Computed values

K2HgAuCl6 (C2/m); r2SCAN+rVV10; effective hole mass along the crystallographic c axis 3.3 m_0; hole effective mass along [010] 14 m_0
Nb6RuPt (Pm-3); r2SCAN; mean atoms-in-molecules (AIM) charge on Nb 0.66 e; mean atoms-in-molecules (AIM) charge on Ru -1.79 e; mean atoms-in-molecules (AIM) charge on Pt -2.15 e
Ag1 Ga1 Sr1 (C2/m); r2SCAN; number of electrons in occupied 4d states per Ag atom 9.8; mean energy of the filled silver 4d states measured from the Fermi level -4.91 eV; number of electrons in occupied 4s states per Ga atom 1.4; mean energy of the filled gallium 4s states measured from the Fermi level -6.08 eV; number of electrons in occupied 4p states per Ga atom 2.8; mean energy of the filled gallium 4p states measured from the Fermi level -1.88 eV
Fe1 O12 P3 Sr1 Ti1 (R3c); r2SCAN+U; VB1–VB2 splitting in the spin channel of the VBM 0.03 eV
Au1 Si1 Sr1 Zn2 (I4mm); r2SCAN; partial DOS of Sr 4d states at EF per eV and Sr atom 0.43; partial DOS of Au 5d states at EF per eV and Au atom 0.062; partial DOS of Zn 3d states at EF per eV and Zn atom 0.007; partial DOS of Si 3p states at EF per eV and Si atom 0.30
Ca1 Fe1 Ge2 Ni1 (I-4m2); r2SCAN; Ge NQCC (absolute value) 35.1 MHz; highest Ge NQR frequency 5.69 MHz
Cl1 Li1 (P63mc); r2SCAN; ⟨V_Bader⟩(Li) 3.6 Å3; ⟨V_Bader⟩(Cl) 37.1 Å3
LuPt2Si (Pnma); r2SCAN; K0 170 GPa